1. magnesium at the Σ3 (112)[1$\bar{1}$0] symmetric tilt grain boundary in fcc rhodium, one solute per 0.71 nm² of boundary area: DFT-r2SCAN (remark: this method missed its lab check) segregation energy at the preferred site with respect to the substitutional position in bulk Rh (negative = exothermic) -0.17 eV
2. interfacial Mn in the Rh(111)/Ti-TiN(111) coincidence interface (Ti-terminated TiN), substituting on the most compressed Rh site, one solute atom per 1.00 nm², matched at 16:13 surface cells, rotated by 13.9°, TiN strained by -0.4% and -0.4%: DFT-r2SCAN (remark: not checked against measurements; an idealized interface, with no sites tried inside the TiN) E$_{seg}$ vs. substitutional solute in bulk Rh (E$_{seg}$ < 0: segregation favored) 0.04 eV
3. P at the Rh/β-Si$_3$N$_4$ coincidence phase boundary, (111) plane of Rh against (0001) plane of β-Si$_3$N$_4$, A = 1.56 nm² per solute, coincidence lattice of 25:3 surface meshes, azimuthal rotation 30°, Si$_3$N$_4$ strained by 2% and 2%: DFT-PBEsol (remark: not checked against measurements; an idealized interface, with no sites tried inside the Si3N4) segregation energy at the preferred site with respect to the substitutional position in bulk Rh (negative = exothermic) -1.80 eV
4. F at the coincidence interface of Rh(111) with Si-terminated 3C-SiC(111), one solute atom per 0.75 nm², matched at 4:3 surface cells, rotated by 30°, SiC strained by 0.7% and 0.7%: DFT-PBEsol (remark: not checked against measurements; an idealized interface, with no sites tried inside the SiC) segregation energy at the preferred site with respect to the substitutional position in bulk Rh (negative = exothermic) -2.12 eV